strontium zirconium iron oxide (Sr₂ZrFeO₆) (Fm-3m), uniaxial strain ε = +1.6% along [110]
functional: r2SCAN meta-GGA
electronic density of states near the Fermi level (within about 0.2 eV): 0.337 states/eV per atom
spin polarization near the Fermi level: -99.99 %
largest on-site spin moment: 1.786 μ_B

InBi (F-43m), +2% biaxial strain in the (110) plane
functional: DFT (PBE)
remark: doubtful
electronic density of states near the Fermi level (within about 0.2 eV): 0.094 states/eV per atom

Si₄C₃Ge (Amm2)
functional: optB88-vdW
electronic density of states near the Fermi level (within about 0.2 eV): 0.100 states/eV per atom

intermetallic WMoRu₆ (P-6m2), under biaxial strain of +3% in the (0001) plane, other dimensions fixed
functional: DFT (PBE)
electronic density of states near the Fermi level (within about 0.2 eV): 1.081 states/eV per atom